Computed values

Compound & Symmetry & System & Functional & Remark & Electron effective mass [m_e] \\
\hline
CHfOSn & R3m & - & DFT-r2SCAN & doubtful & 0.87 \\
HfS$_{4}$Se$_{4}$Sn$_{3}$ & R3m & 1/1 superlattice & LAK & - & 0.39 \\
InAl2N3 & Imm2 & - & DFT-PBE & - & 0.22 \\
ordered ZnS$_{0.5}$Te$_{0.25}$Se$_{0.25}$ & P$\bar{4}$m2 & 3/3 superlattice & DFT-PBE & - & 0.14 \\
AlBNP & P3m1 & - & mBJ & - & 0.31 \\
ordered AlP$_{0.5}$As$_{0.5}$ & P$\bar{4}$m2 & - & GLLB-SC & - & 0.31 \\
BaBrCuO$_{2}$Sr & R$\bar{3}$m & 2/2 superlattice & DFT (LDA) & doubtful & 0.99 \\
ordered PbHf$_{0.5}$Zr$_{0.5}$O$_{3}$ & P4mm & 1/1 superlattice & WC & - & 0.32 \\
AlN & F-43m & - & PBEsol+D3(BJ) & - & 0.36 \\
ordered PbHf$_{0.5}$Ti$_{0.5}$N$_{2}$ & Cm & 1/1 superlattice & DFT-PBEsol & - & 0.45 \\
ordered ZnSe$_{0.5}$S$_{0.5}$ & P3m1 & 2/2 superlattice & DFT (LDA) & - & 0.13 \\
O$_{3}$SiZn & C2/m & - & revPBE & - & 0.31 \\
BiF$_{2}$LaTe$_{2}$ & P3m1 & 1/1 superlattice & DFT-r2SCAN & - & 0.29 \\
PbS$_{2}$Sn & Pmn2$_{1}$ & 2/2 superlattice & rev-vdW-DF2 & - & 0.20 \\
ordered Sn$_{0.5}$Si$_{0.5}$O$_{2}$ & F$\bar{4}$3m & - & PBE+D3(BJ) & - & 0.48 \\
HfTiSi2O8 & Cmmm & 1 + 1 superlattice & AM05 & - & 0.77 \\
In3GaTe2S2 & P3m1 & - & SCAN & - & 0.14 \\
ordered Mo$_{0.5}$W$_{0.5}$S$_{1.5}$Se$_{0.5}$ & P3m1 & 2/2 superlattice & GFN1-xTB (tight binding) & - & 0.86 \\
ordered Cd$_{0.25}$Mg$_{0.75}$Se$_{0.5}$S$_{0.5}$ & Pm & 2/2 superlattice & DFT-r2SCAN & - & 0.23 \\
ordered CuTa$_{0.5}$Nb$_{0.5}$O$_{3}$ & R32 & 2/2 superlattice & DFT (LDA) & - & 0.56 \\
CsSnP & P63mc & - & DFT-PBEsol & - & 0.15 \\
ordered Hf$_{0.5}$Zr$_{0.5}$O$_{2}$ & Pc & - & DFT-PBE & - & 1.60 \\
C$_{2}$CsKPt & P2/m & 1/1 superlattice & DFT-PBEsol & - & 0.24 \\
ordered Mg$_{0.25}$Cd$_{0.75}$S & P$\bar{4}$3m & - & GLLB-SC & - & 0.22 \\